PdPtTe$_{2}$Se$_{2}$ (P3m1), neutral tellurium vacancy (next to 3 Pd), 24-atom cell by GGA-PBE -> average DOS within approximately ±0.4 eV of the Fermi level 0.413 states/eV per atom
C$_{3}$Si$_{7}$ (Imm2) by GGA-PBE -> average DOS within approximately ±0.4 eV of the Fermi level 0.184 states/eV per atom, highest Gamma-point phonon wavenumber of the calculated cell 804.3 cm-1
Li$_{3}$La$_{3}$Si$_{4}$ (Amm2) by r2SCAN+D3(BJ) -> average DOS within approximately ±0.4 eV of the Fermi level 0.522 states/eV per atom
Zr$_{4}$Al$_{2}$CN (P-3m1), neutral nitrogen vacancy, 32-atom cell by rev-vdW-DF2 -> average DOS within approximately ±0.4 eV of the Fermi level 0.505 states/eV per atom
tetragonal tungsten silicide, neutral interstitial hydrogen atom, under -2.4% of biaxial strain in the (001) plane, 27-atom cell by GGA-PBE -> average DOS within approximately ±0.4 eV of the Fermi level 0.166 states/eV per atom
MoCoSi (F-43m) by LAK (remark: doubtful: the average over energy may be far from the value at the Fermi level itself, and can even change the other way) -> average DOS within approximately ±0.4 eV of the Fermi level 0.741 states/eV per atom, spin polarization ratio near the Fermi energy 87.30 %
NaGa$_{4}$ (I4/mmm) by DFT-LDA -> average DOS within approximately ±0.4 eV of the Fermi level 0.234 states/eV per atom
NbMoN$_{2}$ (P-3m1) by GGA-PBE -> average DOS within approximately ±0.4 eV of the Fermi level 0.447 states/eV per atom
CdTiH$_{3}$F$_{3}$ (Pmmm), oxygen substituting for fluorine (1-fold site), 16.7% O by DFT-LDA (remark: doubtful) -> average DOS within approximately ±0.4 eV of the Fermi level 0.074 states/eV per atom
ScTi$_{3}$N$_{4}$ (Pm-3m) by vdW-DF-cx -> average DOS within approximately ±0.4 eV of the Fermi level 0.379 states/eV per atom
BaPbNb2O6 (Fm-3m) by GGA-PBE -> average DOS within approximately ±0.4 eV of the Fermi level 0.285 states/eV per atom
Re$_{2}$B (I4/mcm), iron substituting for rhenium, 1 in 16 by r2SCAN meta-GGA -> average DOS within approximately ±0.4 eV of the Fermi level 0.505 states/eV per atom
Ba$_{2}$NbTiO$_{6}$ (P4/mmm), phosphorus substituting for oxygen (next to 2 Ti), 1 in 24 by DFT-LDA -> average DOS within approximately ±0.4 eV of the Fermi level 0.185 states/eV per atom
WMoC$_{2}$ (Pmm2), niobium substituting for molybdenum, 12.5% Nb by r2SCAN meta-GGA -> average DOS within approximately ±0.4 eV of the Fermi level 0.211 states/eV per atom
SrHfNi2Sb2 (R3m) by GGA-PBEsol -> average DOS within approximately ±0.4 eV of the Fermi level 0.240 states/eV per atom
TiTaSi$_{2}$ (Immm), hafnium substituting for titanium, 1 in 8 by GGA-PBEsol -> average DOS within approximately ±0.4 eV of the Fermi level 0.494 states/eV per atom
NbMo$_{3}$S$_{8}$ (Pmm2) by r2SCAN+D3(BJ) -> average DOS within approximately ±0.4 eV of the Fermi level 0.223 states/eV per atom
Be2Ir4GaAl (R-3m), Ge substituting for Al, 1 in 4 by GGA-PBEsol (remark: doubtful: the average over energy may be far from the value at the Fermi level itself, and can even change the other way) -> average DOS within approximately ±0.4 eV of the Fermi level 0.245 states/eV per atom
SnCoO2 (R-3m), Sb substituting for Sn, 1 in 7 by GGA-PBEsol (remark: doubtful) -> average DOS within approximately ±0.4 eV of the Fermi level 0.340 states/eV per atom
RuCoNi$_{2}$Si$_{8}$ (P4/mmm), aluminum substituting for nickel, 1 in 4 by GGA-PBE -> average DOS within approximately ±0.4 eV of the Fermi level 0.261 states/eV per atom
Nb$_{3}$MoN$_{4}$ (Pmm2), antimony substituting for niobium (site 3 of 3), 16.7% Sb by GGA-PBE -> average DOS within approximately ±0.4 eV of the Fermi level 0.341 states/eV per atom
RbAu4In2 (I4/mcm), neutral In-on-Au antisite, 28-atom cell by GGA-PBEsol -> average DOS within approximately ±0.4 eV of the Fermi level 0.359 states/eV per atom
Zr$_{3}$CN (R3c) by SCAN -> average DOS within approximately ±0.4 eV of the Fermi level 0.593 states/eV per atom
TaWSe$_{4}$ (C2/m) by r2SCAN+rVV10 (remark: doubtful) -> average DOS within approximately ±0.4 eV of the Fermi level 0.419 states/eV per atom
NbWTe4 (niobium tungsten telluride) (P-6m2), iodine replacing tellurium (I_Te) (next to 3 W), x_I = 6.25% by DFT-LDA -> average DOS within approximately ±0.4 eV of the Fermi level 0.496 states/eV per atom
La2Al3In (Pmm2) by GGA-PBEsol -> average DOS within approximately ±0.4 eV of the Fermi level 0.557 states/eV per atom
PtGa$_{2}$ (I4/mmm), zinc substituting for gallium, under -0.8% of biaxial strain in the (001) plane, 25% Zn by GGA-PBE -> average DOS within approximately ±0.4 eV of the Fermi level 0.376 states/eV per atom
ZrTaSnSe$_{6}$ (P3m1) by rev-vdW-DF2 (remark: doubtful) -> average DOS within approximately ±0.4 eV of the Fermi level 0.292 states/eV per atom
CaGa$_{2}$ (P6$_{3}$/mmc) by PBE+D3(BJ) -> average DOS within approximately ±0.4 eV of the Fermi level 0.156 states/eV per atom
C15 ScIr$_{2}$, zirconium substituting for scandium, 1 in 8 by GGA-PBE -> average DOS within approximately ±0.4 eV of the Fermi level 0.809 states/eV per atom
MnFeCo$_{6}$ (Pmm2), ruthenium substituting for cobalt (site 5 of 6), 1 in 24 by GGA-PBE (remark: doubtful) -> average DOS within approximately ±0.4 eV of the Fermi level 1.276 states/eV per atom, spin polarization ratio near the Fermi energy -22.75 %, total spin moment per cell 33.49 Bohr magnetons, largest single-site spin moment (m$_{max}$) 2.446 Bohr magnetons
MnZnCoGaN (Pmmm) by GGA-PBE -> average DOS within approximately ±0.4 eV of the Fermi level 0.755 states/eV per atom, spin polarization ratio near the Fermi energy 11.29 %, largest single-site spin moment (m$_{max}$) 2.834 Bohr magnetons, excess enthalpy over a mechanical mixture of P4/mmm Mn$_{2}$CoGaN and P4/mmm Zn$_{2}$CoGaN 61.00 meV per atom